{"formula": "Li₅H", "sg": "R-3m, no. 166", "xc": "linear response in PBEsol", "λ": 0.59}
{"formula": "LaPtSn", "sg": "P-62m", "xc": "linear response in PBEsol", "λ": 0.18}
{"formula": "TcH", "sg": "P6₃/mmc, no. 194", "xc": "linear response in r²SCAN", "λ": 0.41}
{"formula": "NaPb₇S₈", "sg": "P4/mmm, no. 123", "xc": "linear response in r²SCAN", "λ": 0.61}
{"formula": "LaCuSn₃", "sg": "I4mm, no. 107", "xc": "linear response in PBEsol", "λ": 0.91}
{"formula": "CaAcSb", "sg": "I4/mmm", "xc": "linear response in PBEsol", "λ": 0.27}
{"formula": "La₂RhPtP₂", "sg": "P-6m2, no. 187", "xc": "linear response in PBEsol", "λ": 0.48}
{"formula": "TaTc₃C", "sg": "Pm-3m, no. 221", "xc": "linear response in PBEsol", "λ": 0.55}
{"formula": "Lu₂TaMoC₄", "sg": "R-3m, no. 166", "xc": "linear response in PBEsol", "λ": 1.09}
{"formula": "BaSrGa₂", "sg": "Amm2, no. 38", "xc": "linear response in PBEsol", "λ": 1.08}
{"formula": "LiLa₂Rh", "sg": "Fm-3m, no. 225", "xc": "linear response in PBEsol", "λ": 1.38}
{"formula": "Rh₃H₈", "sg": "Pm-3m, no. 221", "xc": "linear response in r²SCAN", "λ": 0.82}